DFT results

Q: What does RPBE on rescaled rev-vdW-DF2 geometries give for stepped Rh(211) with one Rh atom at a depth of 4.5 Å replaced by Ge (remark: the same calculation in rev-vdW-DF2 missed its lab check on pure metals)?
A: The formation energy of substitutional Ge on the Rh site (referenced to the elemental solids) is -0.55 eV.

Q: What does r2SCAN on r2SCAN+rVV10 geometries give for the reaction Si-C + H2 → Si-H + H-C of one molecule with one Si-C bond in amorphous Si₄₀O₄₀N₁₈C₁₀H₁₄ cell representing SiOCN with 11 at.% H (for one 1.98 Å Si–C bond selected for low product energy, attacked Si coordinated by 3 O and 1 C, leaving C by 2 H and 2 Si, at 101°, 102° and 140° to the breaking bond) (remark: the same calculation in r2SCAN+rVV10 missed its lab check on reaction energies; the glass is a bond-switching model)?
A: The energy of reaction from the separated gas molecule and glass, negative when energetically favored is -2.05 eV.

Q: What does HSE06 ΔSCF on r2SCAN geometries give for Sn at the In position adjacent to a native O interstitial in bixbyite In₂O₃ (charge +1, on the In site with 6 O at 2.13 to 2.23 Å, atom: In with 7 O at 2.15 to 2.23 Å, 2.2 Å from the defect) (remark: such values missed their lab check, which had only other elements)?
A: The ΔE_B(In 3d) relative to the same site in the perfect lattice is 0.31 eV and the ΔE_B(In 3d) relative to the perfect-crystal In site average is 0.33 eV.

Task: estimate the binary-encounter-Bethe (BEB) theory on Hartree-Fock orbitals with an ωB97M-V threshold result for gaseous ReO3(OMe) (name: methoxotrioxorhenium) (remark: not checked against measurements; Hartree-Fock's electronic state may differ from DFT's).
Answer: electron-impact total ionization cross section (TICS) at 12 eV 0.0150 Å², electron-impact total ionization cross section (TICS) at 15 eV 0.367 Å², electron-impact total ionization cross section (TICS) at 20 eV 2.03 Å², electron-impact total ionization cross section (TICS) at 30 eV 5.60 Å², electron-impact total ionization cross section (TICS) at 50 eV 9.22 Å² and electron-impact total ionization cross section (TICS) at 70 eV 10.5 Å²

Task: estimate the DFT-PBEsol result for Ge-doped polar orthorhombic Hf₀.₅Zr₀.₅O₂ (Pca2₁) with Ge on 6.25% of cation sites (ε_biax = +2%, (111) film, one Hf₁₅Zr₁₅Ge₂O₆₄ SQS, monodomain, axes: 1 long, 3 along P (P = 0 in fluorite)) (remark: not checked against measurements).
Answer: piezoelectric constant e31 -3.44 C m⁻², piezoelectric constant e32 -2.24 C m⁻², piezoelectric constant e15 -0.63 C m⁻² and piezoelectric constant e24 0.79 C m⁻²

Q: What does one-shot HSE06 on r2SCAN+rVV10 orbitals and geometries give for a free-standing (111) slab of monoclinic (P21/c) ZrO₂ with 5 cation layers (adsorbate density 3 HCl/49 Å² on each face) (remark: not checked against measurements; sensitive to the arrangement of H)?
A: The shift in bulk-based ionization potential from the bare-slab value (averaged over both surfaces) is 1.14 eV.

Q: What does HSE06 on r2SCAN geometries give for Hf-substituted InGaZnO₄ (R3m, 11.1% of the Zn sublattice, 1.4×10²¹ cm⁻³) (layered Ga/Zn ordering, periodically repeated neutral impurities, r2SCAN lattice of the pure host crystal, spin-orbit coupling not included) (remark: not checked against measurements)?
A: The VBM shift upon doping, with host-core alignment is -0.194 eV, the Bloch spectral weight of the VB edge is 57 %, the Hf contribution to the valence band maximum is 0.2 %, the ΔE_C on doping (host-core aligned) is -0.310 eV, the conduction-band-edge spectral weight after doping is 99 % and the hafnium character of the conduction band edge is 1.0 %.

Task: estimate the DFT-HSE06 result for a vacancy of W beside O on Se's site in free-standing monolayer 2H-WSe2 (remark: such sites, shapes and spins missed their lab check).
Answer: nearest-neighbor O–W distance in charge state -1 1.93 Å, Q_B(O) at q = -1 -1.08 e, nearest-neighbor O–W distance in charge state -2 1.93 Å and Q_B(O) at q = -2 -1.07 e

Task: estimate the r2SCAN+rVV10//rev-vdW-DF2 result for the reaction TiCpCl3* + SiI3* → TiCpCl2* + SiClI3* on Si-terminated TiSi(210) (axes b < c < a) (remark: this method puts whole depositions too far uphill; an adsorbate has partly split).
Answer: reaction energy relative to isolated adsorbed species, without coadsorbate interactions 0.06 eV

Q: What does B2GP-PLYP-D3(BJ)//ωB97X-D3(BJ) give for the gas-phase dissociative electron attachment e⁻ + CS2 → CS + S⁻ (remark: not checked against measurements)?
A: The thermochemical threshold E_th(0 K) is 2.68 eV.

Task: estimate the DD-r2SCAN result for interstitial H in diamond-cubic Ge in Fd-3m (net spin 0 μB at charge +1 and 1 μB at charge 0) (remark: one charge is never the lowest (negative U); depends on the cell's size; from an extrapolated curve; such barriers missed their lab check, and real ones can be far lower).
Answer: hole capture barrier E_b (classical, CCD, initial charge state q = 0) 1.52 eV

Q: What does r2SCAN on r2SCAN+rVV10 geometries give for an F atom (bonded to C, and to Hf of the surface) of intact adsorbed CF4 on hydroxylated (1̄11) surface of monoclinic HfO₂ with 2.3 terminal and 2.3 bridging OH groups per nm² (surface coverage 0.76 nm⁻²)?
A: The Bader atomic charge q(F) in the electronic ground state is -0.67 e, the QTAIM charge of F in the presence of the core hole, including the hole's charge is 0.05 e and the Bader electrons gained by the adsorbate upon core-hole creation (overestimates the charge transfer) is 0.07.

Q: What does ωB97M-V//r2SCAN+rVV10 give for adsorbed methanol (MeOH) on the bare (110) facet of In₀.₅Ga₀.₅As (molecular adsorbate, areal density 0.69 nm⁻²) (remark: the same calculation in r2SCAN+rVV10 missed its lab check; the alloy is an ordered stand-in)?
A: The adsorption energy (negative if bound) is -1.02 eV.

Q: What does rev-vdW-DF2 give for the reaction CH3NHCHCH2* → CH3NHCCH2* + H* on Co/Si-terminated CoSi(100) (remark: this method missed its lab check)?
A: The E_a from the adsorbed reactant is 0.87 eV and the TS energy vs. gas-phase reactant is -0.94 eV.

Task: estimate the r2SCAN+rVV10 result for a surface Mo atom (bonded to H and 10 Mo; level with the adsorbate-free surface's top heavy atom; one of 3 alike) beside the adsorbed product of the step NH2* → NH* + H* (earlier: NH2 is adsorbed alone) on pristine molybdenum (110) substrate (surface coverage 0.89 nm⁻²) (remark: the product may have lower forms).
Answer: bonded Mo–H distance 2.04 Å, minimum Mo–Mo bond length 2.67 Å and length of the longest molybdenum–molybdenum bond 3.14 Å

Task: estimate the DFT-r2SCAN result for the Σ27 (115)[1-10] symmetric tilt grain boundary in fcc Ir.
Answer: shortest Ir–Ir interatomic distance 2.61 Å